{"compound": "C-doped monoclinic ZrO2 (P21/c) with C on 1.56% of anion sites and charge-compensating vacancies on 1.56% of O sites", "system": "stress-free, Zr32CO62 cell", "method": "r2SCAN+rVV10", "ECN of Zr": 6.6, "mean bond length around Zr [Å]": 2.143, "ECN of O": 3.4, "mean bond length around O [Å]": 2.143, "ECN of C": 3.9, "mean bond length around C [Å]": 2.159}